According to r2SCAN, Na substituting for Al in theta-Al2Cu in I4/mcm (3.12% Na) has a unit-cell parameter a of 6.033 Å, a c of 4.806 Å, an avg. dopant–NN distance (15 neighbors) of 3.004 Å and a relative change in mean atomic volume of 1.244 %.
At the r²SCAN+rVV10 level, a neutral Sb vacancy in K2LiSb in Cmcm (32-atom cell) shows a total spin moment per cell of 1 μ_B and a largest atomic spin magnetic moment of 0.061 μ_B.